First-principles data

* Cd2ZnS2Se (I-4m2): WC (remark: doubtful: it includes the strain energy of another functional's geometry) formation energy per atom -0.6 eV/atom
* TaWVRu (F-43m): DFT (PBEsol) formation energy per atom -0.1 eV/atom
* intermetallic ZrW2 (Fd-3m): DFT (PBEsol) formation energy per atom -0.1 eV/atom
* intermetallic AuGa2 (Fm-3m): PBE+D3 formation energy per atom -0.2 eV/atom